Within HSEsol, MoTi5(110) in P-1 (7.9 Å slab) is found to have a work function φ of 3.94 eV.
Au3Pt(110) in Pmmm (4.6 Å slab) was studied in r2SCAN, where its work function φ equals 5.59 eV.